- W2S3Te (space group P3m1): PBE0@PBE calculated bandgap energy 1.71 eV
- rutile (titanium dioxide): Buckingham (force field) E − E(Pnma) -343.9 meV per atom
- Bi₂RuFeO₆ (bismuth ruthenium iron oxide) (space group R3): PET-OMat-S (machine-learned potential) Voigt–Reuss–Hill shear modulus 33.12 GPa, Hill Young's modulus E_H 89.78 GPa, C11 187.1 GPa, C12 127.6 GPa, C13 70.48 GPa, C33 102.7 GPa
- ordered Cd₀.₅Hg₀.₅Se (space group P4̄m2), +1% (001) biaxial strain, out-of-plane dimension fixed: PBEsol0 calculated smallest valence-to-conduction band gap at the same k-point 0.303 eV
- CaH2O2, sheet: PBEsol+U lowest zone-center optical phonon frequency (negative if imaginary) 241.3 cm^-1
- rutile germanium dioxide, +1.5% isotropic strain within the (001) plane: DFT (PBE) lowest zone-center optical phonon frequency (negative if imaginary) 156.7 cm^-1
- YLuAl₂O₆ (yttrium lutetium aluminum oxide) (space group I4̄2m): MACE-MPA-0 (machine-learned potential) (remark: without LO-TO splitting) highest-frequency Γ mode without LO–TO splitting 788 cm^-1
- orthorhombic Ca2Si (space group Pnma), -3% uniaxial strain along [010]: WC mean atomic volume 26.6 Å³/atom
- NaSnN (sodium tin nitride) (space group P6₃mc), uniaxial [0001] strain of -1%: GW (G0W0 from PBE) calculated bandgap energy 1.65 eV
- YScInN₃ (yttrium scandium indium nitride) (space group P3m1): r2SCAN meta-GGA mean atomic volume 12.9 Å³/atom
- Ti₄PdPt₃Si₄ (titanium palladium platinum silicide) (space group P4̄3m): DFT (PBEsol) mean atomic volume 16.5 Å³/atom
- NbPtTe4 (space group P2/m): DFT-LDA DOS within ~0.2 eV of E_F 0.667 states/eV per atom